First-principles data

We ran r2SCAN+rVV10 on one He atom in amorphous-phase Al₂O₃ (deepest energy well in a single cell, centered 2.5 Å from the closest atom of the undisturbed matrix, with a closest contact of 2.53 Å between He and O) (remark: not checked against measurements; a learned potential made the glass) and found that its incorporation energy E_inc (free-gas reference, negative means bound) is 0.14 eV and its zero-point energy (ZPE) contribution to the energy of solution is 0.05 eV. We ran r²SCAN on O trapped at a vacancy of Al in intermetallic IrAl (Pm-3m) (O coordination: 4 Al + 1 Ir, one Ir shifted from Ir site to Al site, includes vacancy creation, O source: H₂O (H₂ evolved), reference for removed Al: pure element) (remark: not checked against measurements; the real crystal is probably full of vacancies, unlike this ideal one) and found that its heat of solution without zero-point correction is 4.44 eV and its heat of solution with zero-point correction is 4.21 eV.